First-principles data

DFT (r2SCAN) predicts that a pair made of O replacing N and Ge replacing Al (O_N–Ge_Al) in wurtzite AlN (P63mc) (defect charge of -2) (remark: such values missed their lab check) has an initial-state N 1s core-level shift (CLS) in binding energy vs. pristine bulk, mean over 2 atoms 2.7 Å from the defect centre of -1.42 eV, a N 1s E_B(defective) − E_B(pristine) in the initial-state picture for an atom 3.2 Å from the defect centre of -2.08 eV, an initial-state N 1s core-level shift (CLS) in binding energy vs. pristine bulk, mean over 2 atoms 3.7 Å from the defect centre of -0.66 eV, an initial-state N 1s core-level shift (CLS) in binding energy vs. pristine bulk, mean over 2 atoms 3.9 Å from the defect centre of -0.76 eV, a N 1s E_B(defective) − E_B(pristine) in the initial-state picture for an atom 4.9 Å from the defect centre of -1.26 eV and an initial-state N 1s core-level shift (CLS) in binding energy vs. pristine bulk, mean over 2 atoms 5.5 Å from the defect centre of -1.21 eV.

DFT (r2SCAN) gives a pair made of Ti replacing Si and Ge replacing Si (Ti_Si–Ge_Si) in β-Si3N4 (defect charge of 0) (remark: such values missed their lab check) a N 1s E_B(defective) − E_B(pristine) in the initial-state picture for an atom 2.9 Å from the defect centre of 0.07 eV, a N 1s E_B(defective) − E_B(pristine) in the initial-state picture for an atom 3.0 Å from the defect centre of 0.13 eV, a N 1s E_B(defective) − E_B(pristine) in the initial-state picture for an atom 3.1 Å from the defect centre of -0.38 eV, a Si 2p E_B(defective) − E_B(pristine) in the initial-state picture for an atom 3.7 Å from the defect centre of -0.04 eV, a N 1s E_B(defective) − E_B(pristine) in the initial-state picture for an atom 3.9 Å from the defect centre of 0.17 eV and an initial-state Si 2p ΔBE referenced to the defect-free host (1 atom, distance to defect center 3.9 Å, algebraic minimum over 2 nonequivalent sites at that distance) of -0.14 eV.

DFT (r2SCAN) predicts that a pair made of a N-on-B antisite defect and Be replacing B (N_B–Be_B) in h-BN (defect charge +1, lattice constants taken from experiment) (remark: such values missed their lab check) has a N 1s E_B(defective) − E_B(pristine) in the initial-state picture for an atom 4.0 Å from the defect centre of 0.30 eV.

DFT (r2SCAN) predicts that a pair made of a N vacancy defect and Cd replacing Ga (Vac_N–Cd_Ga) in wurtzite GaN (defect charge of 0) (remark: such values missed their lab check) has an initial-state N 1s core-level shift (CLS) in binding energy vs. pristine bulk, mean over 3 atoms 2.7 Å from the defect centre of -0.54 eV, a N 1s E_B(defective) − E_B(pristine) in the initial-state picture for an atom 3.1 Å from the defect centre of 0.16 eV, an initial-state N 1s core-level shift (CLS) in binding energy vs. pristine bulk, mean over 3 atoms 3.3 Å from the defect centre of 0.18 eV, an initial-state N 1s core-level shift (CLS) in binding energy vs. pristine bulk, mean over 2 atoms 3.6 Å from the defect centre of 0.27 eV and an initial-state N 1s core-level shift (CLS) in binding energy vs. pristine bulk, mean over 2 atoms 3.8 Å from the defect centre of 0.24 eV.